DFT results

Formula  Space group  System  Theory  Remark  Result
C  Fd-3m  vacancy of C next to a vacancy of C, in its lowest form at each charge  HSE  the spin is unsure  relaxation volume (charge 0) -0.1 Å³; slope of the formation energy with tensile biaxial strain in the (001) plane (charge 0, minimum over orientations) -111 meV/%; slope of the formation energy with tensile biaxial strain in the (001) plane (charge 0, maximum over orientations) 65 meV/%; slope of the formation energy with tensile strain under uniaxial stress along [110] (charge 0, minimum over orientations) -110 meV/%; slope of the formation energy with tensile strain under uniaxial stress along [110] (charge 0, maximum over orientations) 83 meV/%
baddeleyite-type HfO₂  -  pair made of O-site C and interstitial Cu (C_O–Cuᵢ), in its lowest form at each charge  HSE  not checked against measurements  relaxation volume (charge -1, Fermi level at the valence band top) 12.2 Å³; relaxation volume (charge -1, Fermi level at the conduction band bottom) 12.2 Å³; slope of the formation energy with tensile biaxial strain in the (001) plane (charge -1, Fermi level at the valence band top) -213 meV/%; slope of the formation energy with tensile strain under uniaxial stress along [100] (charge -1, Fermi level at the valence band top) -121 meV/%
4H-SiC  -  C-site O (O_C), in its lowest form at each charge  DD-r2SCAN  not checked against measurements  relaxation volume (charge 0) 2.6 Å³; slope of the formation energy with tensile biaxial strain in the (001) plane (charge 0) -34 meV/%; slope of the formation energy with tensile strain under uniaxial stress along [100] (charge 0, minimum over orientations) -82 meV/%; slope of the formation energy with tensile strain under uniaxial stress along [100] (charge 0, maximum over orientations) 123 meV/%
InGaZnO₄  P2/m, No. 10  Zn-site Mg (Mg_Zn), with its cations ordered, in its lowest form at each charge  DD-r2SCAN  not checked against measurements  relaxation volume (charge 0) -0.6 Å³; slope of the formation energy with tensile biaxial strain in the (001) plane (charge 0) -11 meV/%; slope of the formation energy with tensile strain under uniaxial stress along [100] (charge 0) -6 meV/%
CoSi  P2₁3, No. 198  Co-site Ag (Ag_Co)  r²SCAN  -  relaxation volume (216-site supercell) 9.0 Å³; distance from the defect atom to the nearest Si atom 2.44 Å; Bader charge of the Ag defect atom -0.46 e
MgO  Fm-3m  Sn on Mg's site next to a vacancy of Mg, in the lowest form on its migration path  GGA-PBEsol  not checked against measurements  relaxation volume (charge 0) 6.3 Å³
θ-CuAl2  I4/mcm  P on Cu's site  RPBE  not checked against measurements  relaxation volume 3.5 Å³; slope of the formation energy with tensile biaxial strain in the (001) plane 27 meV/%; slope of the formation energy with tensile strain under uniaxial stress along [100] 9 meV/%
zinc blende GaAs  F-43m, No. 216  As-site F (F_As), in its lowest form at each charge  r²SCAN  -  relaxation volume (charge 0) -12.7 Å³; slope of the formation energy with tensile biaxial strain in the (001) plane (charge 0, minimum over orientations) -3 meV/%; slope of the formation energy with tensile biaxial strain in the (001) plane (charge 0, maximum over orientations) 204 meV/%; slope of the formation energy with tensile strain under uniaxial stress along [110] (charge 0, minimum over orientations) -2 meV/%; slope of the formation energy with tensile strain under uniaxial stress along [110] (charge 0, maximum over orientations) 128 meV/%
wurtzite ZnO  P6₃mc, No. 186  interstitial C (Cᵢ), in the lowest form on its migration path  GGA-PBEsol  a rival form or path lies close; not checked against measurements  relaxation volume (charge +2, Fermi level at the valence band top) 23.2 Å³; relaxation volume (charge +2, Fermi level at the conduction band bottom) 26.4 Å³
β-Si₃N₄  -  pair made of a Si antisite on the N site and a vacancy on the N sublattice (Si_N–V_N), in its lowest form at each charge  DD-r2SCAN  not checked against measurements  relaxation volume (charge -2, Fermi level at the valence band top) 10.6 Å³; relaxation volume (charge -2, Fermi level at the conduction band bottom) 6.1 Å³; slope of the formation energy with tensile biaxial strain in the (001) plane (charge -2, Fermi level at the valence band top) -111 meV/%; slope of the formation energy with tensile strain under uniaxial stress along [100] (charge -2, Fermi level at the valence band top, minimum over orientations) -158 meV/%; slope of the formation energy with tensile strain under uniaxial stress along [100] (charge -2, Fermi level at the valence band top, maximum over orientations) 145 meV/%
Mo₅Si₃  I4/mcm, No. 140  off-center N_Si, the 8h Si site  r²SCAN  -  relaxation volume (192-site supercell) -2.7 Å³; distance from the defect atom to the nearest Mo atom 2.02 Å; displacement of the N defect atom from the center of its site 0.95 Å; Bader charge of the N defect atom -1.34 e
diamond cubic Si  Fd-3m, No. 227  substitutional Mg atom (Mg_Si), in its lowest form at each charge  HSE  -  relaxation volume (charge -1, Fermi level at the valence band top) 11.1 Å³; relaxation volume (charge -1, Fermi level at the conduction band bottom) 14.0 Å³; slope of the formation energy with tensile biaxial strain in the (001) plane (charge -1, Fermi level at the valence band top) -86 meV/%; slope of the formation energy with tensile strain under uniaxial stress along [110] (charge -1, Fermi level at the valence band top, minimum over orientations) -64 meV/%; slope of the formation energy with tensile strain under uniaxial stress along [110] (charge -1, Fermi level at the valence band top, maximum over orientations) -16 meV/%
TiSi₂  Cmcm, No. 63  Si-site Cl (Cl_Si), the 4c Si site whose nearest neighbor is Si at 2.38 Å  r²SCAN  -  relaxation volume (216-site supercell) 8.0 Å³; distance from the defect atom to the nearest Ti atom 2.54 Å; displacement of the Cl defect atom from the center of its site 0.21 Å; Bader charge of the Cl defect atom -0.86 e
rhombohedral LaAlO3  R-3c  Cu on Al's site, in its lowest form at each charge  DD-r2SCAN  rough, as the host's stress is far from linear; not checked against measurements  relaxation volume (charge 0) 3.1 Å³
Ag  Fm-3m  Nb on Ag's site  GGA-PBEsol  this method missed its lab check  relaxation volume 1.4 Å³; slope of the formation energy with tensile biaxial strain in the (111) plane -12 meV/%; slope of the formation energy with tensile strain under uniaxial stress along [100] -2 meV/%
zinc-blende GaSb  F-43m  interstitial H next to interstitial H, in its lowest form at each charge  HSE  not checked against measurements  relaxation volume (charge 0) 6.7 Å³; slope of the formation energy with tensile biaxial strain in the (001) plane (charge 0) -26 meV/%; slope of the formation energy with tensile strain under uniaxial stress along [110] (charge 0) -13 meV/%